First-principles data

Compound & Symmetry & Functional & Remark & Mixing enthalpy with respect to P2/m Hf$_2$ZrTiO$_8$ and P2/m Ge$_2$ZrTiO$_8$ [meV atom⁻¹] \\
\hline
HfGeZrTiO8 & Pm & HSE06 & doubtful: it includes the strain energy of another functional's geometry & 11.52 \\